Calculations on interstitial Bi in BaMg2Bi2 in P-3m1 (in the growth that favours it most) with r2SCAN+rVV10 with HSE06 band edges (remark: further charges may be stable) yield a formation energy with Fermi level in mid gap of 2.10 eV.

With r2SCAN with HSE06 band edges, we obtain for Al_Zn in BaSrZn2O2Se2 in P3m1 (on the 1c lattice site with fractional coordinates 2/3, 1/3, 0.77) a transition level above valence band (+1/0) of 3.11 eV and a transition level below conduction band (+1/0) of 0.03 eV.

With HSE06, we obtain for the Ba2GaSbS5 (100) surface in Pnma (terminated by S over Sb, from the bulk band edges) an ionization potential of 6.49 eV.

Calculations on V_B in BaAl(BO3)F2 (barium aluminum borate difluoride) in P-62c with r2SCAN with HSE06 band edges yield a transition level above valence band (+2/+1) of 1.70 eV, a transition level below conduction band (+2/+1) of 6.60 eV, a transition level above valence band (+1/-1) of 2.99 eV, a transition level below conduction band (+1/-1) of 5.31 eV, a transition level above valence band (-1/-2) of 4.12 eV and a transition level below conduction band (-1/-2) of 4.18 eV.

Calculations on the (010) face of SmBO3 (samarium orthoborate) in P-1 (terminated by O over O and Sm, from the bulk band edges) with r2SCAN (remark: 4f levels left out) yield an electron affinity of 0.36 eV.

With r2SCAN, we obtain for the (001) surface of Y6CrGe2S14 in P1 (ending in S over S, Y, GeS, S, Y, YS, 2 S and Cr, from the bulk band edges) an ionization potential of 4.56 eV.

With DD-RSH-CAM, we obtain for V_Cu in AgCuIn2S4 in I-42m a transition level above valence band (0/-1) of 0.08 eV and a transition level below conduction band (0/-1) of 1.42 eV.

With HSE06, we obtain for S vacancy in KLaSiS4 in P21/m (site 4f at 0.5 0.0 0.23) (remark: further charges may be stable; The perfect crystal gains by a distortion that a defect or a carrier set off in another calculation, so it is probably unstable at 0 K, and these numbers are for the undistorted form) a transition level above valence band (+2/0) of 1.80 eV and a transition level below conduction band (+2/0) of 1.74 eV.

When CdS (P63mc) is measured, the electron affinity is 4.5 eV. With HSE06, we obtain for the zincblende cadmium(II) sulfide (100) surface (terminated by half a layer of Cd over S, from the bulk band edges) an electron affinity of 4.07 eV.

Calculations on a random substitutional alloy of Ni0.492Ir0.508 in Fm-3m with r2SCAN yield a mean sizes of spin moments in atomic spheres (Ir) of 0.27 μB and a mean sizes of spin moments in atomic spheres (Ni) of 0.72 μB.

Calculations on the CoAl2Si2 (001) surface in C2/m (terminated by Si over Al) with r2SCAN yield a work function of 5.11 eV.

Calculations on F on Se's site in Ag2CdSiSe2S2 in C2 with HSE06 yield a transition level above valence band (+1/-1) of 1.39 eV and a transition level below conduction band (+1/-1) of 0.33 eV.